Simulation summary

crystal & case & theory & remark & most stable defect charge state with the Fermi energy at the top of the silicon valence band [e] & stable charge state at the Si CBM [e] \\
\hline
single Si vacancy in the near-interface region of HfO$_{2}$ on (001)-oriented Si & 1.6 Å into the Si from interface 2, the lower (001) face of Si against HfO2, at a site bonded to 4 Si & TASK & one site in one model; shallow levels aren't counted; the defect moves or rebonds away from this site; includes a wider rearrangement of the stack; a charge may be bound only by the small cell & 2 & -2 \\
interstitial Si near the interface of Si4O5N2 on Si(001) & 1.6 Å into Si from interface 1, 5 Si bonds at q = +2, 4 Si bonds at q = -1 & HISS & one site in one model; shallow levels aren't counted; the defect moves or rebonds away from this site; its depth differs with its charge & 2 & 0.00 \\
interstitial H near the interface of SiO2 on Si(001) & 0.5 Å into the Si from interface 1, bonded to 1 O at charge +1, bonded to 1 Si at charge -1 & HISS & one site in one model; shallow levels aren't counted; its depth differs with its charge & 1 & -1 \\
an O vacancy near the interface of Hf0.5Zr0.5O2/SiO2 on Si(001) & 1.1 Å into the amorphous Hf0.5Zr0.5O2 from interface 2, the first interface of SiO2 with Hf0.5Zr0.5O2, at a site bonded to 1 Hf + 2 Zr & HSE06 & one site in one model; shallow levels aren't counted; a lower structure may be missing & 2 & 0.00 \\
single Si vacancy in the near-interface region of Al$_{2}$O$_{3}$ on (001)-oriented Si & 0.4 Å into the Si from interface 2, the lower (001) face of Si against Al2O3, at a site bonded to 2 O + 2 Si & TASK & one site in one model; shallow levels aren't counted; includes a wider rearrangement of the stack & 0.00 & -2 \\
a Si vacancy near the interface of Si2N2O on Si(001) & 7.8 Å into the Si from interface 1, at a site bonded to 4 Si & HSE06 & one site in one model; shallow levels aren't counted; a nearby site is lower; a lower state of another sort isn't counted & 1 & -2 \\
an O vacancy near the interface of HfSiO4 on Si(001) & 4.0 Å into the amorphous HfSiO4 from interface 1, the upper (001) face of Si against HfSiO4, at a site bonded to 2 Hf + 1 Si & HSE06 & one site in one model; shallow levels aren't counted; includes a wider rearrangement of the stack; a nearby site is lower; a lower state of another sort isn't counted; the defect moves or rebonds away from this site; a lower structure may be missing & 2 & 0.00 \\